DFT results

At the DFT (r2SCAN) level, orthorhombic Cu₂P₅SbTi₄ (Fmm2) shows a density of states within about 0.4 eV of the Fermi level of 0.524 states/eV per atom and a highest zone-centre vibration of the computed cell of 345.6 cm⁻¹.